Computed values

gaseous IrBr(CO)⁺, doublet, cation of: bromo(carbonyl)iridium; ωB97X-D3(BJ); Hirshfeld charge on Ir: 0.56 e; Hirshfeld charge on Br: 0.21 e; Hirshfeld charge on the CO ligand: 0.23 e; spin population (Hirshfeld) of the iridium atom: 0.78; spin population (Hirshfeld) of the bromine atom: 0.23; Hirshfeld N_α − N_β for the carbonyl ligand: -0.01
gaseous Ir(acac)(CO)⁺, doublet, cation of: (acetylacetonato)(carbonyl)iridium; ωB97X-D3(BJ); Hirshfeld charge on Ir: 0.58 e; net Hirshfeld charge on the acetylacetonato ligand: 0.25 e; Hirshfeld charge on the CO ligand: 0.18 e; spin population (Hirshfeld) of the iridium atom: 0.98; Hirshfeld spin population on the acetylacetonato ligand: 0.01; Hirshfeld N_α − N_β for the carbonyl ligand: 0.00